Calculated properties

r2SCAN ΔSCF on HSE06 geometries predicts that an O atom (bonded to 2 Si at 1.61 to 1.62 Å with an angle of 150°; 2.3 Å from the defect's centre; 6.5 Å into the amorphous SiO2 from the interface) at an O vacancy (charge +1; spin moment 1 μB; 5.9 Å into the amorphous SiO2 from the interface) in a stack of bilayer of a-Al2O3 on top of a-SiO2 (remark: atoms' shifts narrowly missed their lab check; one small model of the interface; the mean of any spin-split line; includes this model's interface dipole) has a core-level O 1s binding-energy shift (relative to the mean line inside the amorphous Al2O3 without the defect) of 1.41 eV.